Calculated properties

| Crystal | Symmetry | Case | Functional | Remark | Result |
|---|---|---|---|---|---|
| added Rh atom in a-HfO2 | - | averaged over the lowest-energy site in each cell | r2SCAN+rVV10 on r2SCAN geometries | not checked against measurements; a learned potential made the glass | transition level above valence band (+3/+1) 1.36 eV; transition level above valence band (+1/0) 2.82 eV; transition level above valence band (0/-1) 2.98 eV |
| Si(100)-(2×1) with coadsorbed OH and H (one pair per dimer, all OH along one edge of the dimer row) | - | band of the O-H stretch of OH bonded to Hf and Si (one mode per cell) at the reacting site after the step O-H* + HfCl4 → O-HfCl3* + HCl, A_cell = 1.2 nm² | PBEsol | the product may have lower forms | mean length of the stretching bonds 0.986 Å |
| hydrogen interstitial (H_i) in a-In-Ga-Zn-O with In:Ga:Zn = 3:2:1 | - | averaged over all O with 2 In and 2 Ga nearest neighbours | r2SCAN | a learned potential made the glass; not checked against measurements | energy relative to the average O site (charge +1) 0.27 eV |
| amorphous SiO2 with a surface OH density of 4.1 nm⁻² | - | band of the Hf-Cl stretch of Cl bonded to Hf (one mode per cell) at the reacting site before the step O-H* + (O)2HfCl2* → (O)3HfCl* + HCl (earlier: HfCl4 binds at O-H and loses Cl as HCl, then the grafted group loses Cl as HCl to another O-H), A_cell = 1.5 nm² | r2SCAN+rVV10 | one small patch, and a learned potential made the glass | mean length of the stretching bonds 2.309 Å; Cartesian force constant between the bond's two atoms (along the bond) 16.2 eV/Å² |
| (312) twin boundary in rutile SnO2 | - | - | HSE06 | not checked against measurements; a lower structure may exist; may depend on the cell's size | work of separation 1.69 J/m² |
| Gd-doped wurtzite AlN with Gd on 33.3% of cation sites | - | (0001) film, +2% biaxial strain, Al32Gd16N48 SQS cell, homogeneous polarization switching via the h-BN-like structure | HSE06 on r2SCAN+rVV10 geometries | not checked against measurements | switching barrier 277.3 meV per formula unit |
| transition state for C penetration into the Pd(111) surface | - | 1.7 × 10¹⁴ C atoms/cm², between the preferred adsorption site and the preferred site up to 2.15 Å below the surface | rev-vdW-DF2 | - | height of C above the clean surface's top atoms 0.34 Å; distance from C to the nearest Pd 1.82 Å; Bader charge of C -0.18 e |
| W(110) (clean surface) | - | reaction [CH3O3S]* + Mo(CO)6 → [CH3O3S]Mo(CO)5* + CO at a full inhibitor layer of methanesulfonic acid (bound by MeSO3H → CH3SO3* + ½ H2; 6.1 per nm²), less one molecule per cell,, slab cell with a surface area of 1.48 nm² | rev-vdW-DF2//r2SCAN+rVV10 | not checked against measurements | transition-state energy (relative to the separated reactants) 1.08 eV; activation barrier (from the adsorbed state) 1.39 eV; reaction energy (from the separated reactants to the adsorbed products) 0.23 eV; reaction energy (from the separated reactants to the separated products) 0.41 eV |
| zinc-blende GaAs | F-43m | vacancy of Ga, charge 0, spin 3/2, about C3v symmetry, nucleus: As with 4 Ga at 2.45 to 2.47 Å, 7.96 Å from the atom with the most spin, mean of 3 alike | HSE06 | the isotropic part lacks core polarization; in a test radical the isotropic part was over 25% off the all-electron value | principal ⁷⁵As hyperfine value (smallest in size) 2.51 MHz; principal ⁷⁵As hyperfine value (middle in size) 2.84 MHz; principal ⁷⁵As hyperfine value (largest in size) 17.2 MHz |
| gaseous PHMe⁺ | - | singlet, cation of: hydrido(methyl)phosphorus | ωB97X-D3(BJ) | - | Hirshfeld charge on the P atom 0.65 e; Hirshfeld charge on the lone H on the central P 0.07 e; Hirshfeld charge on the methyl ligand 0.28 e |
| clean RuAl(110) surface | - | Cl atom (bonded to Al and 2 Ru of the surface) of reacted SiH3Cl (split into SiH (on Ru), 2 × H (on Ru) and Cl (on Al and Ru)), coverage = 1.00/nm2 | r2SCAN on r2SCAN+rVV10 geometries | other products may be lower | Bader charge of Cl (ground state) -0.64 e; Bader charge of Cl (with the core hole, counting its charge) -0.12 e; adsorbate's gain of Bader electrons with the core hole (which overstates the charge transfer) 0.57 |
| H-covered InP(001)-2×2 | - | reaction Si2H6(g) + H* → SiH3* + SiH4(g) (exchange with a surface group; the molecule's Si atom bonds to the surface group's H atom, and the rest of the molecule stays on the surface) at a surface P atom, one H on each dimer, 1.39 nm² cell | r2SCAN+rVV10 | its k-points omit Γ, so the gap may be too wide | lowest unoccupied level of the slab (after the step, with any gaseous product gone, relative to vacuum) -3.52 eV |
| amorphous Ga2O3 | - | Ga atom (bonded to 4 O and 1 H; to 4 O without the defect; 1.66 Å from the defect) at an O vacancy holding one H (charge -1; as H on metal; the missing O was bonded to 3 Ga; nearest metals Ga at 1.7 Å, Ga at 1.8 Å, Ga at 2.5 Å, Ga at 3.0 Å and Ga at 3.7 Å) | LAK on r2SCAN geometries | such values missed their lab check; a learned potential made the glass; metals trap two of the electrons, and in HSE06 such forms are almost never as stable as charge +1 | quadrupole coupling C_Q of ⁷¹Ga 22.0 MHz |
| InGaZnO4 (amorphous, low density, 5.53 g/cm³) | - | Ga atom (bonded to 5 O; 3.87 Å from the defect) at an O vacancy holding one H (charge +1; as H on metal; the missing O was bonded to 2 In and 1 Ga; nearest metals In at 2.0 Å, In at 2.2 Å, Ga at 2.9 Å, Ga at 3.1 Å and Zn at 3.2 Å) | LAK on r2SCAN geometries | such values missed their lab check; a learned potential made the glass | quadrupole coupling C_Q of ⁷¹Ga 23.3 MHz |
| interstitial B at the coincidence interface of Si-terminated CoSi2(111) with β-Si3N4(0001) | - | 1 solute per 0.49 nm², 4:1 surface unit cell match, twist angle 0°, Si3N4 strain -1.2% and -1.2% | r2SCAN | not checked against measurements; an idealized interface, with no sites tried inside the Si3N4; the fracture surfaces are metastable | free-surface segregation energy from an interstitial site in bulk CoSi2 (negative if bound) (solute on the CoSi2 fracture surface) -1.88 eV |
| MoF6 adsorbed on Mo(110) precovered with 14.3 Zn per nm² | - | 1.12 nm² cell | rev-vdW-DF2 | this method missed its lab check on clean surfaces | adsorption energy (negative if bound) -1.60 eV; change in adsorption energy from the clean surface (positive if weaker) 1.00 eV |